Calculated properties

Compound  Symmetry  Case  Functional  Remark  Result
face-centered cubic Ta  -  -  rev-vdW-DF2  -  density of states within about 0.2 eV of the Fermi energy 1.214 states/eV per atom; Fermi velocity averaged over the Fermi surface 5.655 10⁵ m/s
CaLaTi₂O₆  Fm-3m, no. 225  3 GPa  PBE  -  density of states within about 0.2 eV of the Fermi energy 0.260 states/eV per atom
ZrTe2  P-3m1  -  LDA  -  density of states within about 0.2 eV of the Fermi energy 0.344 states/eV per atom; Fermi velocity averaged over the Fermi surface 5.430 10⁵ m/s
Sr2SnPbO6  P4/mmm  -  SCAN  doubtful  density of states within about 0.2 eV of the Fermi energy 0.023 states/eV per atom
Nb₃V₂N₅  Amm2, no. 38  (100)-plane biaxial strain: +2%  PBE  -  density of states within about 0.2 eV of the Fermi energy 0.166 states/eV per atom
MgSc₂Ga₂  P4/mbm, no. 127  (001)-plane biaxial strain: +1.5%  SCAN  -  density of states within about 0.2 eV of the Fermi energy 0.693 states/eV per atom; average in-plane stress (tensile positive) 0.760 GPa
Ti₂NBr  P-6m2, no. 187  (0001)-plane biaxial strain: +2%  PBE  -  density of states within about 0.2 eV of the Fermi energy 0.702 states/eV per atom; Fermi velocity averaged over the Fermi surface 2.772 10⁵ m/s; energy relative to the unstrained structure 10.86 meV/atom; average in-plane stress (tensile positive) 6.057 GPa
Sb2RuFeO6  C2/m  -  r2SCAN  -  density of states within about 0.2 eV of the Fermi energy 0.337 states/eV per atom; electron spin polarization in an energy window around E_F -83.99 %; largest local spin magnetic moment μ_spin 3.876 Bohr magnetons
NiAs-type PtSn  P63/mmc  -  PBE  -  density of states within about 0.2 eV of the Fermi energy 0.366 states/eV per atom; Fermi velocity averaged over the Fermi surface 9.695 10⁵ m/s
RuNiGe4  R-3m  -  PBEsol  -  density of states within about 0.2 eV of the Fermi energy 0.473 states/eV per atom
NbS₂  -  sheet, in-plane ε_xx = ε_yy = +1.5%  PBE  -  density of states within about 0.2 eV of the Fermi energy 0.936 states/eV per atom; energy relative to the unstrained structure 7.105 meV/atom; average in-plane stress (tensile positive) 2.089 N/m
Li₂RhAl  F-43m, no. 216  +3.6% uniaxial deformation along [110], cell otherwise fixed  SCAN  -  density of states within about 0.2 eV of the Fermi energy 0.322 states/eV per atom; Fermi velocity averaged over the Fermi surface 7.908 10⁵ m/s
SnPb4CGe4  R3m  -  WC  -  density of states within about 0.2 eV of the Fermi energy 0.216 states/eV per atom
hexagonal Ni₂In  P6₃/mmc, no. 194  -  WC  doubtful  density of states within about 0.2 eV of the Fermi energy 0.647 states/eV per atom
Ti₄PtZn  C2/m, no. 12  -  PBE+rVV10L  -  density of states within about 0.2 eV of the Fermi energy 0.860 states/eV per atom
NbOsO₄  Cmmm, no. 65  uniaxial [100] strain of +2%  BLYP  -  density of states within about 0.2 eV of the Fermi energy 0.488 states/eV per atom